## zb-Zn0.67Mg0.33O:Ti with Ti on 4.17% of cation sites and compensating cation vacancies on 4.17%, relaxed lattice parameters and positions (zero stress), one Zn28Mg16Ti2O48 SQS, no configurational averaging
HSE06 on r2SCAN+rVV10 geometries results
remark: this method missed its lab check
theoretical band gap E_g (counting any defect levels): 2.88 eV

## wurtzite AlN alloyed with B and La at 8.33% and 8.33% of the cation sites, respectively, relaxed lattice parameters and positions (zero stress), one Al40B4La4N48 SQS, no configurational averaging
HSE06 on r2SCAN+rVV10 geometries results
remark: this method missed its lab check
theoretical band gap E_g (counting any defect levels): 3.76 eV

## Pca2₁ HfO2 with 12.5% Gd on cation sites, compensated by vacancies on 3.12% of O sites, coherent with the (111) plane of the polar phase at -2% biaxial strain, in its own most stable orientation, one SQS supercell (Hf28Gd4O62)
r2SCAN+rVV10 results
remark: not checked against measurements; 4f levels left out
theoretical band gap E_g (counting any defect levels): 4.26 eV

## antiparallel bilayer of H-WTe2 on GaS in AbbA CbC stacking, sites labeled bottom to top, uppercase for anions and lowercase for cations, strained to the same lattice parameter
HSE06 on r2SCAN+rVV10 geometries results
remark: not checked against measurements
theoretical band gap E_g: 1.40 eV